Simulation summary

compound; space group; method; result
Sn6As2Te3S; C2/m; r2SCAN+rVV10; "ε2 at 3 eV excluding the intraband (Drude) term 16; ε2 at 5 eV excluding the intraband (Drude) term 3.5"
C8H15NO6; P2_1; HSE06; calculated band-gap energy 6.37 eV
Sr2GeTe2S2; P21/m; r2SCAN+rVV10; elastic tensor component C46 -2.0 GPa
La2Ag4Al5; Fmmm; r2SCAN; formation energy per atom -0.34 eV/atom
Tl3InO3; P21/m; r2SCAN+rVV10 shifted to the HSE06 gap; "direct absorption onset at α = 10 μm⁻¹ 2.38 eV; α_direct at λ = 589 nm 1.6 per μm"
Nb3Mn8Zn; Cm; r2SCAN; net magnetic moment μ 0.07 μB per atom
ScPTe; Pmmn; r2SCAN+rVV10; "average net Bader charge per Sc atom 1.63 e; average net Bader charge per P atom -0.70 e; average net Bader charge per Te atom -0.93 e"
Sc3IrAl3Si2 (scandium iridium aluminum silicide); P-62m; r2SCAN; "CIELAB lightness L* 76; a* (CIELAB colour) 3; CIELAB yellow-blue coordinate b* 0.00; C*ab 3"
Hf3NiAl3Ge2; P-62m; r2SCAN; "free-carrier plasma energy without interband screening 2.87 eV; lowest unscreened intraband plasma energy over electric-field directions 1.91 eV; energy of the lowest plasmon mode 18.20 eV; fraction of incident sunlight absorbed by an opaque specimen 46 %; visible light transmission (VLT) through a 10 nm film 21 %; spectral width of the indefinite-permittivity range 0.00 eV"
La3CoC4 (lanthanum cobalt carbide); C2/m; r2SCAN; "C–C nearest-neighbor distance 1.33 Å; first-neighbor distance r(Co–C) 1.80 Å; first-neighbor distance r(La–C) 2.61 Å"
RbBiCl4 (rubidium bismuth chloride); C2/c; r2SCAN+rVV10; "occupation n_4p per Rb atom 6.0; occupied Rb 4p band center relative to the valence band maximum -8.93 eV; occupation n_6s per Bi atom 2.0; occupied Bi 6s band center relative to the valence band maximum -8.80 eV; occupation n_6p per Bi atom 1.8; occupation n_3p per Cl atom 5.5"
Sc-Pd-Zn-Ga compound Sc4PdZnGa2; R-3m; r2SCAN; electronic density of states at the Fermi level N(EF) 0.45 per eV per atom